Computed values

## Y2CoPdGe4 in Amm2
r²SCAN results
heat of formation: -0.69 eV atom⁻¹

## Ho2NpRb2Se6 in C2/m
r2SCAN+rVV10 results
net magnetic moment excluding 4f moments: 0.00 μB per formula unit